Simulation summary

orthorhombic Pr2SiO4Te was studied in DFT (r2SCAN), where its bulk modulus equals 114 GPa.

Within DFT (r2SCAN), tetragonal Zr2TiAl in P4/mmm is found to have a bulk modulus of 95 GPa.

Within DFT (r2SCAN), monoclinic Bi3ScCr2O12 in C2/c is found to have a bulk modulus of 71 GPa.

Within DFT (r2SCAN), CaMgGa in Pmmn is found to have a bulk modulus of 41 GPa.